DFT results

YAg3Te3 (R-3) by r2SCAN+rVV10 -> average atomic basin volume of silver from Bader analysis 21.5 Å³, average atomic basin volume of yttrium from Bader analysis 16.5 Å³, average atomic basin volume of tellurium from Bader analysis 36.2 Å³